r²SCAN run on CaMn₂Ge₂ (I4/mmm) finished: enthalpy of formation = -0.52 eV atom⁻¹